First-principles data

Within r²SCAN+rVV10, a short-circuited capacitor of tetragonal P4mm KNbO3(001) with TiN(001) electrodes (17 cation planes thick, ending in KO, rock-salt TiN strained to fit the film, started as one domain, polarity named as it started, at the interface that the polarization points toward) (remark: not checked against measurements; the electrode is strained by up to 6.0%; the film split into two opposed domains, so its polarization and field are only means) is found to have a 2D density of O(film)···Ti(electrode) close contacts of 6.3 per nm², a min. contact length (film O to electrode Ti) of 1.76 Å, an average O(film)–Ti(electrode) bond length of 1.76 Å, a 2D density of K(film)···Ti(electrode) close contacts of 31.7 per nm², a min. contact length (film K to electrode Ti) of 3.03 Å and an average K(film)–Ti(electrode) bond length of 3.43 Å.
Within r²SCAN+rVV10, a shorted capacitor of wurtzite Zn0.67Mg0.33O (0001) between Ti-ended TiB2(0001) electrodes (8 cation planes thick, ordered alloy with zigzag chains of the rarer cation, AlB2-type TiB2 strained to fit the film, single domain, at the interface that the polarization points toward) (remark: not checked against measurements; the electrode is strained by up to 7.3%; an interface reacted; the film reconstructed here) is found to have a 2D density of O(film)···Ti(electrode) close contacts of 33.0 per nm², a min. contact length (film O to electrode Ti) of 2.02 Å, an average O(film)–Ti(electrode) bond length of 2.05 Å, a 2D density of Mg(film)···Ti(electrode) close contacts of 11.0 per nm², a min. contact length (film Mg to electrode Ti) of 2.99 Å and an average Mg(film)–Ti(electrode) bond length of 3.01 Å.